Calculated properties

At the HSE06 on r2SCAN geometries level, an O atom (bonded to 4 Zn at 1.92 to 2.08 Å) in amorphous Ga-Zn-O with Ga:Zn = 1:5 (melt-quench model no. 5, without defects) (remark: such values missed their lab check; a learned potential made the glass) shows a nuclear quadrupole coupling constant C_Q of ¹⁷O of 2.46 MHz. At the r2SCAN meta-GGA level, a Zn atom (bonded to 4 O; 3.11 Å from the defect) at interstitial H (charge -1; as a hydroxyl; nearest metals Ga at 2.4 Å, In at 2.5 Å, In at 2.6 Å, Ga at 2.9 Å and In at 3.1 Å) in amorphous oxide with a metal composition of In:Ga:Zn = 3:1:1 (remark: such values missed their lab check; a learned potential made the glass; it may ionize in a larger cell; metals trap two of the electrons, and in HSE06 such forms are almost never as stable as charge +1; includes a lasting rearrangement of the glass) shows a zinc-67 quadrupolar coupling C_Q of 19.2 MHz and a quadrupolar asymmetry of 0.75.